Simulation summary

crystal & space group & method & remark & result \\
\hline
PdCoSi2 & Pmc21 & GGA-PBE & - & average volume per atom 13.3 Å³/atom \\
ordered CdS$_{0.5}$Se$_{0.5}$ & R3m, no. 160 & DFT-LDA & - & calculated energy band gap 0.54 eV \\
Ba2RuNbO6 & P4/mmm & DFT-LDA & - & net magnetic moment μ 0.10 μB per atom \\
NbSb2 & C2/m & GGA-PBE & doubtful & density of states within about 0.2 eV of the Fermi energy 0.160 states/eV per atom \\